Computed values

Crystal	Symmetry	Method	Shortest La–Ir distance [Å]	Shortest La–Rh distance [Å]	Shortest La–Se distance [Å]
La4RhIrSe2	No. 10	r²SCAN+rVV10	2.90	2.91	3.13